Calculated properties

Calculations on the aqueous cleavage of the Si-O bond of Si(OSiH3)2(SiH3)-OSiH3 (a cluster model of silicon's native oxide) by HF with H3O⁺ (3 further explicit waters, etchant at 1 mol/L, its parts already together, associative path) with B3LYP-D4/C-PCM (remark: this method missed its lab check) yield a free-energy increase ΔG at 25 °C between the two states identified by ωB97M-V as setting the barrier of 74.2 kJ mol⁻¹.

Calculations on the reaction Si(CH3)3(N(C(CH3)(NCH3))(CH3))* → Si(CH3)2(N(C(CH3)(NCH3))(CH3))* + CH3* on Ir(111) with rev-vdW-DF2 (remark: not checked against measurements) yield a reaction energy relative to isolated adsorbed species, without coadsorbate interactions of -1.11 eV.

Calculations on the band of the O-H stretch of OH bonded to Si (one mode per cell) at the reacting site after the step O-H* + SiH3(NiPr2) → O-SiH3* + HNiPr2 on a-SiO$_2$ surface at a coverage of 4.1 OH/nm² (cell area 1.5 nm²) with DFT-PBEsol (remark: not checked against measurements; one small patch, and a learned potential made the glass; the product may have lower forms; rough, from few k-points) yield an in-plane infrared intensity I$_x$ + I$_y$ per cell of 850 km/mol.

With r²SCAN+rVV10, we obtain for initially bare CoSi2(111), ending in a Si-Co-Si trilayer, after adsorbing 24.6 F per nm² (1.10 nm² cell) (remark: a rebuilt layer, which a real surface needn't reach) an average Bader charge before modification on lifted surface Si bonded to 3 added F of 0.41 e, a mean Bader charge of lifted surface Si bonded to 3 F from the added atoms, after modification of 2.47 e, a mean d(Si–Co) of intact back bonds before modification (lifted surface Si bearing 3 added F) of 2.265 Å and a d$_{avg}$ of uncleaved silicon–cobalt back bonds once the surface is modified (lifted surface Si carrying 3 added F) of 2.230 Å.